Task: estimate the r2SCAN+U result for Cs3CoO4 (space group Pmma).
Answer: net spin moment 0.00 μ_B/atom

Task: estimate the DFT-r2SCAN result for K2MnO2 (space group C2221).
Answer: net spin moment 0.00 μ_B/atom

Q: What does r2SCANh give for ordered Mg0.25Zn0.75O (space group Pm-3m)?
A: The net spin moment is 0.00 μ_B/atom.

Task: estimate the DFT-r2SCAN result for Na4Fe7O12 (space group C2).
Answer: net spin moment 0.00 μ_B/atom

Task: estimate the r2SCAN+U+rVV10 result for CrVO3 (space group R-3).
Answer: net spin moment 0.00 μ_B/atom

Task: estimate the r2SCAN+U+rVV10 result for Li5Cr2O7 (space group C2/c).
Answer: net spin moment 0.00 μ_B/atom

Task: estimate the DFT-r2SCAN result for La2GaGe2 (space group Amm2).
Answer: net spin moment 0.10 μ_B/atom

Task: estimate the HSEsol result for BaPb2F6 (space group P-6).
Answer: net spin moment 0.00 μ_B/atom

Q: What does DFT-r2SCAN give for Zr4NiAg (space group I422)?
A: The net spin moment is 0.00 μ_B/atom.

Q: What does DFT-r2SCAN give for Na2RaSiO4 (space group P2_1/m)?
A: The net spin moment is 0.00 μ_B/atom.

Task: estimate the r2SCAN+rVV10 result for KCd4P3 (space group R-3m).
Answer: net spin moment 0.00 μ_B/atom

Q: What does DFT-HSE06 give for KTlI2 (space group R-3m)?
A: The net spin moment is 0.00 μ_B/atom.

Q: What does DFT-r2SCAN give for FeCrO3 (space group R-3)?
A: The net spin moment is 0.40 μ_B/atom.

Task: estimate the DFT-r2SCAN result for NaCuNb2S4 (space group R-3m).
Answer: net spin moment 0.00 μ_B/atom

Task: estimate the r2SCAN+U result for Ni2AlSbO6 (space group R3).
Answer: net spin moment 0.00 μ_B/atom

When HoMn2Si2 (I4/mmm) is measured, the saturation moment per atom is 1.33 μB (ThCr2Si2 type, powder, 4.2 K, at 20 kOe, Faraday method).
Task: estimate the DFT-r2SCAN result for HoMn2Si2 (space group I4/mmm) (remark: 4f moments left out).
Answer: net spin moment 0.00 μ_B/atom

Task: estimate the DFT-r2SCAN result for CsNaAgF6 (space group P4/nmm) (remark: the magnetic order is undecided).
Answer: net spin moment 0.00 μ_B/atom

Q: What does r2SCAN+U+rVV10 give for FeMoCl6 (space group Cc) (remark: the magnetic order is undecided)?
A: The net spin moment is 0.25 μ_B/atom.

Q: What does DFT-r2SCAN give for Pt4B3 (space group R3m)?
A: The net spin moment is 0.00 μ_B/atom.

Task: estimate the DFT-PBE result for Na3Cr4O8 (space group R-3m).
Answer: net spin moment 0.00 μ_B/atom

Q: What does DFT-PBE give for Ce3Al2Si4 (space group Amm2)?
A: The net spin moment is 0.26 μ_B/atom.

Task: estimate the PBE+U result for lithium nickel vanadate (space group Imma).
Answer: net spin moment 0.00 μ_B/atom

Task: estimate the r2SCAN+rVV10 result for Sr2Ni2GeP (space group Pnma) (remark: the magnetic order is undecided).
Answer: net spin moment 0.14 μ_B/atom

Task: estimate the DFT-PBE result for CsZnGaF6 (space group Imma).
Answer: net spin moment 0.00 μ_B/atom

Q: What does r2SCAN+rVV10 give for Cs3Sn2Br9 (space group P3m1)?
A: The net spin moment is 0.00 μ_B/atom.

Task: estimate the HSEsol result for ordered Ba0.5Sr0.5HgO2 (space group R-3m).
Answer: net spin moment 0.00 μ_B/atom

Task: estimate the DFT-r2SCAN result for Na3Mn3BiP2 (space group C2/m).
Answer: net spin moment 0.00 μ_B/atom

Task: estimate the DFT-r2SCAN result for YHf4N5 (space group P6_3/mmc).
Answer: net spin moment 0.00 μ_B/atom

Q: What does DFT-r2SCAN give for La2Au2Sn (space group P4/mbm)?
A: The net spin moment is 0.00 μ_B/atom.

Q: What does DFT-r2SCAN give for LaCuSiS4 (space group I-4)?
A: The net spin moment is 0.00 μ_B/atom.

Q: What does r2SCAN+U give for Sr3CoFeO7 (space group I4mm) (remark: the magnetic order is undecided)?
A: The net spin moment is 0.58 μ_B/atom.

Task: estimate the rev-vdW-DF2 result for magnesium chloride fluoride (space group P4/nmm).
Answer: net spin moment 0.00 μ_B/atom